Computed values

With SevenNet-0 (machine-learned potential), we obtain for V$_2$CuGe [Ama2, #40] a G$_H$ of 25.00 GPa, a Young's modulus E in the Hill approximation of 71.02 GPa, a ν (Hill average) of 0.420, a polycrystalline P-wave velocity of 4.961 km/s, a polycrystalline shear wave velocity of 1.839 km/s and a θ$_D$ from elastic constants of 261.9 K.
Calculations on Cd$_7$S$_6$Te [R$\bar{3}$m, #166] with PET-MAD-S 1.6 (machine-learned potential) yield a B$_0$ of 76 GPa.
With HSE06, we obtain for Li$_4$Pd$_2$GaAl [P$\bar{6}$m2, #187] (remark: doubtful: it includes the strain energy of another functional's geometry) an E$_f$ of -0.51 eV per atom.
Calculations on YNi2Mg3 [P6/mmm] with r2SCAN+SOC yield a density of states N(E) averaged over approximately E$_F$ ± 0.2 eV of 0.596 states/eV per atom.
With HSE06, we obtain for Hf$_2$W$_3$Ni [C2, #5] (pressure: 8 GPa) a calculated band gap of 0.00 eV.
Calculations on Mg$_2$Cd$_2$ZnS$_5$ [R3m, #160] with r²SCAN yield a calculated minimum direct energy gap of 1.773 eV.
Calculations on Co$_2$Ni [Pnma, #62] with r²SCAN yield a density of states N(E) averaged over approximately E$_F$ ± 0.4 eV of 0.887 states/eV per atom, a spin polarisation near the Fermi level of -70.33 % and a largest on-site spin moment of 1.933 μB.
With rVV10, we obtain for C$_{10}$H$_9$BrClNO$_2$ [P2$_1$, #4] (remark: doubtful) a hole effective mass (harmonic mean over directions) of 3.584 m0.
Calculations on iridium monosilicide (IrSi) [Pm$\bar{3}$m, #221] (using the CoSi cell parameters) with LDA yield a density of states N(E) averaged over approximately E$_F$ ± 0.2 eV of 0.890 states/eV per atom, a mean Fermi velocity ⟨v$_F$⟩ of 4.080 10⁵ m/s, an elastic constant C$_{11}$ of 451.6 GPa, an elastic constant C$_{12}$ of 920.0 GPa and an elastic constant C$_{44}$ of 304.2 GPa.
Calculations on Li5AgO4 [C2/m] with HSE06 yield a calculated band gap of 2.93 eV.
Calculations on La$_8$Al$_2$Sb$_2$SeS$_3$ [C2/m, #12] with HSE06 yield a density of states N(E) averaged over approximately E$_F$ ± 0.4 eV of 0.380 states/eV per atom.
Calculations on TaV$_2$Ni$_6$Mg$_3$ [Cmmm, #65] with r²SCAN yield a density of states N(E) averaged over approximately E$_F$ ± 0.4 eV of 0.741 states/eV per atom, a G$_H$ of 58.91 GPa, a Young's modulus E in the Hill approximation of 154.3 GPa, a ν (Hill average) of 0.310, a polycrystalline P-wave velocity of 5.334 km/s and a polycrystalline shear wave velocity of 2.799 km/s.
Calculations on gamma-titanium monoaluminide [P4/mmm, #123] (-1% strain applied along the [001] axis) with PBEsol+DMFT yield a largest screened d-shell local moment in the paramagnetic phase of 0.284 μB, a largest instantaneous d-electron local moment of 1.660 μB and a quasiparticle mass renormalization of 1.295.
Calculations on TbNiC$_2$ [Amm2, #38] with SevenNet-0 (machine-learned potential) yield a cell volume per atom of 12.3 Å³ per atom.
Calculations on MgB$_2$GeO$_6$ [R$\bar{3}$, #148] (pressure: 4 GPa) with PBEsol yield a cell volume per atom of 8.6 Å³ per atom.
Calculations on Hg$_2$Cd$_4$S$_2$Te$_3$Se [Cm, #8] with r²SCAN yield a mean distance between the cadmium site and the 4 closest atoms of 2.701 Å.
Calculations on Mn$_2$Ir$_3$Ge [P$\bar{3}$m1, #164] (pressure: 6 GPa) with MS-PBEl yield a density of states N(E) averaged over approximately E$_F$ ± 0.2 eV of 0.355 states/eV per atom, a spin polarisation near the Fermi level of 98.56 % and a largest on-site spin moment of 3.706 μB.
Calculations on ScGaBr$_6$ [Fm$\bar{3}$m, #225] (using the YGaBr$_6$ cell parameters) with PBEsol (remark: doubtful: the gap is so narrow that the bands may be inverted) yield a hole effective mass (harmonic mean over directions) of 1.113 m0.
Calculations on BaAg2CuF8 [I-4] (at 10 GPa) with r²SCAN yield a cell volume per atom of 12.4 Å³ per atom.
With optB88-vdW, we obtain for marcasite iron disulphide [Pnnm, #58] a calculated band gap of 0.88 eV.
Calculations on C$_3$H$_3$BrN$_2$Se$_3$ [P2$_1$/m, #11] with r2SCAN+D3(BJ) (remark: doubtful) yield an electron effective mass of 2.32 m0.
Calculations on Hg2PoTe [P4/mmm] (+1% uniaxial strain along [110]) with HSE06 yield a lowest optical phonon frequency at Γ (imaginary shown as negative) of 18.21 cm⁻¹.
Calculations on KNdO$_2$ [R$\bar{3}$m, #166] (biaxial ε$_∥$ = +1%, (10$\bar{1}$0) plane) with PBEsol+SOC yield a density of states N(E) averaged over approximately E$_F$ ± 0.2 eV of 1.165 states/eV per atom, a largest on-site spin moment of 2.806 μB and a maximum absolute site-resolved orbital moment m$_{orb}$ of 1.948 μB.
With PBEsol, we obtain for TiTa4Fe5 [P4/mmm] (+1.2% biaxial strain in the (001) plane) a lattice parameter a of 3.041 Å, a c-axis lattice parameter of 14.89 Å, a crystal density of 12.67 g/cm³, a mean NN distance of 2.611 Å, a shortest Fe nearest-neighbour distance of 2.590 Å and a longest Fe–neighbour distance in the first coordination sphere of 3.041 Å.